a mean-field microkinetic model on optB88-vdW//rev-vdW-DF2 (worse than guessing on published processes) run on thermal ALD of NiSi2 on Si-terminated NiSi2(111) from Ni(EtCp)2, then SiH3N(CH3)2, doses: 10 Pa for 2 s then 100 Pa for 10 s, with 5 s purges (remark: this model missed its lab check; growth from the precursor alone may be false; the model has no sink for the precursor's carbon, so any that stays limits growth; saturation is unsure, as dense layers rebuild the surface; a dose's limit may be the assumed depth at some temperatures) finished: bottom of the ALD process temperature window, scan of 50–400 °C = 125 °C